First-principles data

Calculations on CH3O adsorbed on Mo(110) precovered with 12.5 CO per nm² (1.12 nm² cell) with rev-vdW-DF2 (remark: this method missed its lab check on clean surfaces) yield a formation energy E_f with respect to gaseous CH4, H2O and H2 of 0.17 eV and a ΔE_ads relative to the clean surface (positive = weaker adsorption) of 0.71 eV.